Compound; Symmetry; Case; observed; Method; Remark; Result
rhombohedral Hf3Zr2N5; R-3m; V_Zr^0, supercell size: 30 atoms; -; AM05; -; density of states within about 0.4 eV of the Fermi level 0.254 states/eV per atom
hexagonal Ag6GaSn; P-6m2; -; -; DFT-PBEsol; -; density of states within about 0.4 eV of the Fermi level 0.301 states/eV per atom
GeAsSe; -; isolated sheet; -; PBE+D3(BJ); -; ionization energy 5.52 eV
Sb4Se5S; -; isolated sheet; -; DFT-r2SCAN; -; electron affinity 4.53 eV
monoclinic In2TeSe; C2/m; -; -; HSE06@PBE; -; computed smallest direct gap 1.202 eV
CSi3; P3m1; (11-20) surface, 3.4 Å film; -; DFT-PBE; -; ionization energy 4.60 eV
In3GaO6; R3; neutral In vacancy (site 2 of 3), 40-atom cell; -; WC; -; "net spin moment of the cell 3 μB; largest spin moment on one atom 0.504 μB"
tetragonal SrAl4; I4/mmm; N_i^0, 25-atom simulation cell, Sr-rich chemical potentials; -; LAK; doubtful: it includes the strain energy of another functional's geometry; formation energy -0.88 eV
chalcopyrite AGS(110) surface; -; 8.2 Å slab; -; DFT-PBE; -; electron affinity 4.30 eV
alpha-Al2O3; R-3c; F substituting for O, 1 in 24; -; SevenNet-0+D3(BJ) (machine-learned potential); -; substitution energy 1.64 eV
rhombohedral GeCrTe3; R-3; isolated sheet, 1-layer; -; PET-OMat-S+D3(BJ) (machine-learned potential); -; cleavage energy 0.42 J/m²
rhombohedral LaSc2RuO6; R3; -; -; DFT-PBEsol; -; largest spin moment on one atom 0.592 μB
AlBSb2; R3m; neutral B-on-Al antisite, 28-atom cell; -; DFT-PBE; -; density of states within about 0.4 eV of the Fermi level 0.053 states/eV per atom
greenockite (cadmium(II) sulfide); -; (11-20) surface plane, 12.4 Å slab; CdS (P63mc): electron affinity = 4.5 eV (approximate value); DFT-PBE; -; electron affinity 4.36 eV
monoclinic Mo6C5; C2/m; -; -; DFT-r2SCAN; -; density of states within about 0.4 eV of the Fermi level 0.565 states/eV per atom
tetragonal YFe2Si2(100) surface; I4/mmm; 5.9 Å slab; -; DFT-PBEsol; doubtful; density of states within about 0.2 eV of the Fermi level 1.200 states/eV per atom